{"compound": "β-trisilicon tetranitride", "system": "C–C defect pair (C_Si–C_N), charge 0, Cs symmetry, local vibrational mode: the highest of 3, in a phonon gap", "method": "HSE06 at r2SCAN's lattice", "remark": "its lab check passed, but had no case like this; may lie within the host's longitudinal optical band", "harmonic wavenumber [cm-1]": 815}
{"compound": "hydroxylated (101) face of α-cristobalite SiO2 with 4.9 OH nm⁻² present as single silanols", "system": "loss peak (mostly the O-H stretch of hydrogen-bonded OH bonded to Si; the higher in wavenumber of 2 such) in the infrared difference spectrum (after less before, reacting groups only, field normal to the surface, 20 cm-1 line width) of the step Hf-O-H* + ZrCl4 → Hf-O-ZrCl3* + HCl (earlier: HfCl4 binds at O-H and loses Cl as HCl, then H2O replaces the grafted group's Cl with OH, releasing HCl (three times)), cell area 1.6 nm²", "method": "r2SCAN+rVV10", "remark": "such values missed their lab check in r2SCAN+rVV10; the product may have lower forms", "harmonic wavenumber [cm-1]": 3359}
{"compound": "cubic Y2O3", "space_group": "Ia-3", "system": "Ge on Y's site next to N on O's site, charge 0, C1 symmetry, local vibrational mode: the only one found about its light atoms, mainly a stretch of Ge-N", "method": "HSE06 at r2SCAN's lattice", "remark": "its lab check passed, but had no case like this; the defect has a further local mode, which wasn't calculated", "harmonic wavenumber [cm-1]": 711}
{"compound": "Si(111), with one H on each top Si atom", "system": "band of the symmetric C-H stretch of CH3 bonded to N (3 modes per cell) at the reacting site after the step Si-H* + Hf(NEtMe)4 → Si-Hf(NEtMe)3* + HNEtMe, 1.2 nm² cell", "method": "rev-vdW-DF2", "remark": "the product may have lower forms", "harmonic wavenumber (intensity-weighted mean) [cm-1]": 2857}
{"compound": "hydroxylated m-HfO2(-111) surface (OH coverage: 2.3 nm⁻² terminal, 2.3 nm⁻² bridging)", "system": "band of the O-H stretch of hydrogen-bonded OH bonded to two Hf (one mode per cell) at the reacting site before the step OH* + CF3COOH → O2CCF3* + H2O, cell area 1.3 nm²", "method": "PBEsol", "remark": "such values missed their lab check in r2SCAN+rVV10", "harmonic wavenumber [cm-1]": 2687}
{"compound": "gaseous SeOCl2⁺", "system": "doublet, cation of: dichlorooxoselenium", "method": "ωB97X-D3(BJ)", "harmonic wavenumber (mode 1 of 6 in ascending order) [cm-1]": 178, "harmonic wavenumber (mode 2 of 6 in ascending order) [cm-1]": 180, "harmonic wavenumber (mode 3 of 6 in ascending order) [cm-1]": 215, "harmonic wavenumber (mode 4 of 6 in ascending order) [cm-1]": 467, "harmonic wavenumber (mode 5 of 6 in ascending order) [cm-1]": 468, "harmonic wavenumber (mode 6 of 6 in ascending order) [cm-1]": 676}
{"compound": "4H-carborundum", "space_group": "P63mc", "system": "vacancy–C defect pair (Vac_Si–C_Si), 4H polytype, charge -1, Cs symmetry, local vibrational mode: the highest of 3, mostly of atoms other than the defect's C, in a phonon gap", "method": "HSE06 at r2SCAN's lattice", "remark": "its lab check passed, but had no case like this; the ground state's spin is unsure", "harmonic wavenumber [cm-1]": 723}